First-principles data

Task: estimate the r2SCAN meta-GGA result for a Zn atom (with a share of the trapped electrons; neighbours O at 1.89, 1.98 and 2.00 Å; nearest metal In at 2.68 Å; 2.27 Å from the defect) at an O vacancy holding one H (charge -1; as H on metal; the missing O was bonded to 1 In, 1 Ga and 2 Zn; nearest metals Ga at 2.0 Å, In at 2.1 Å, Zn at 2.3 Å, Zn at 2.4 Å and In at 3.6 Å) in amorphous InGaZnO4 (remark: a learned potential made the glass; it may ionize in a larger cell; metals trap two of the electrons, and in HSE06 such forms are almost never as stable as charge +1).
Answer: s-electron gain inside the atomic sphere vs. the same atom with no defect 0.06